Computed values

Q: What does Boltzmann equation in r2SCAN+U give for Ni18MnO20 (nickel manganese oxide) (space group I4/mmm, no. 139) (remark: without scattering by spins)?
A: The mean lattice thermal conductivity at 300 K by the Boltzmann equation in r2SCAN+U is 18.67 W/(m K).

Task: estimate the Boltzmann equation in r2SCAN+U result for Ca2VO3 (calcium vanadium oxide) (space group C2/m, no. 12) (temperature: 300, grain: 20) (remark: without scattering by spins).
Answer: mean lattice thermal conductivity at 300 K by the Boltzmann equation in r2SCAN+U 20.31 W/(m K), lattice thermal conductivity in its worst direction at 300 K by the Boltzmann equation in r2SCAN+U 19.58 W/(m K), ratio of the best direction's lattice thermal conductivity to the worst's at 300 K by the Boltzmann equation in r2SCAN+U 1.10 and mean lattice thermal conductivity in r2SCAN+U at 300 K in grains of 20 nm 6.2 W/(m K)